wurtzite AlN (P63mc), Be on Al's site next to Zn on Al's site, charge +1, spin 3/2, about Cs symmetry, nucleus: Al with 4 N at 1.87 to 1.90 Å, 1.89 Å from the atom with the most spin, mean of 2 alike by DD-PBE0 on HSE06 geometries (remark: a lower, rearranged state exists; a state with opposed spins is lower; the ground state is unsure) -> quadrupole coupling constant C_Q(²⁷Al) 4.82 MHz, spin-up minus spin-down electron count in the atom's Voronoi cell -0.002 electrons